According to r2SCAN meta-GGA, MoCoAs (space group Pnma, #62) has a net magnetic moment μ of 0.0 Bohr magnetons per atom.
At the r2SCAN meta-GGA level, Ca4ZnIn3 (space group P4/mmm) shows a net magnetic moment μ of 0.0 Bohr magnetons per atom.